MS-B86bl run on monoclinic TaNbMo10 [#12] (remark: doubtful: it includes the strain energy of another functional's geometry) finished: E_f = -0.07 eV per atom
PBEsol run on tetragonal Al5P4Sb [#82] finished: harmonic average of the effective mass of holes over crystal directions = 0.328 mₑ, VRH shear modulus G = 41.58 GPa, aggregate Young's modulus Y (VRH) = 106.0 GPa, c11 = 125.3 GPa, c12 = 50.49 GPa, c13 = 59.76 GPa
r2SCAN run on hexagonal WPt3 [#194] finished: crystal density = 20.90 g/cc, average nearest-neighbor distance = 2.699 Å, cell length a = 5.525 Å, c = 4.623 Å, Pt-site bond length averaged over the 12 nearest neighbours = 2.790 Å
HSE06 run on orthorhombic CoPtCu [#44] finished: lowest optical-branch frequency at the BZ center (negative for an imaginary mode) = 114.8 1/cm
MACE-MPA-0 (machine-learned potential) run on tetragonal Pd5Pt [#123] finished: B0 = 161 GPa
CHGNet 0.3.0+D3(BJ) (machine-learned potential) run on Cs2SeI4 [I4/mmm], +1.2% biaxial strain in the (001) plane finished: atomic volume = 50.0 Å³/atom
r2SCAN+D4 run on rhombohedral In5Al2P4As3 [#160] finished: atomic volume = 25.0 Å³/atom
PBEsol run on orthorhombic TaMoRuPt [#47] finished: B0 = 290 GPa
HSE06 run on monoclinic Sn2SeS3 [#5] finished: theoretical electronic band gap = 2.71 eV
PBEsol+D3(BJ) run on orthorhombic GaAlN2 [#31] finished: atomic volume = 10.7 Å³/atom
PBEsol run on Ti3Pt3PbSi2 [Imm2] finished: aggregate shear-wave velocity VS = 2.513 km s⁻¹, θD^el = 320.9 K
vdW-DF3-opt2 run on BaNa2Mg [Fm-3m] finished: atomic volume = 36.6 Å³/atom